Crystal	Space group	Theory	Lowest q = 0 optical phonon frequency ν_opt (minus sign if imaginary) [cm-1]
rhombohedral MgCd6S3Se4	R3m	PET-OMAD-S (machine-learned potential)	32.52
Ce2Li2O2TeS	Imma	MACE-MPA-0 (machine-learned potential)	59.39
tetragonal Zr2PtRu3Si4	P-4m2	DFT (PBEsol)	-100.6
tetragonal Hg2SiSe4	I-42m	DFT (PBEsol)	33.86
monoclinic Zr4NiSi4	C2/m	PET-OMat-S (machine-learned potential)	127.9
orthorhombic W3Nb3Pt2	Pmm2	HSE06 hybrid DFT	60.45
orthorhombic TiNbNi2Al4	Pmm2	PET-OMat-S (machine-learned potential)	70.31
FeAlSn	I4mm	DFT (PBEsol)	160.7
hexagonal RbPbGeO3F	P-6m2	SevenNet-l3i5 (machine-learned potential)	-177.9
Li4Au3Sb	I4/mmm	PET-MAD-S 1.6 (machine-learned potential)	43.56
tetragonal IrNiCu3Al5	P4mm	MACE-MPA-0 (machine-learned potential)	64.98
orthorhombic RuW3Ni2Co2Al8	Fmmm	DFT (PBEsol)	-46.83
rhombohedral MgHg2ZnTe4	R3m	DFT (PBEsol)	18.09
rhombohedral V2Si5C7	R3m	PET-OMat-S (machine-learned potential)	76.06
AuPbBi	P3m1	MACE-MPA-0 (machine-learned potential)	60.43
rhombohedral Ti4WC2N3	R3m	PET-OMat-S (machine-learned potential)	93.20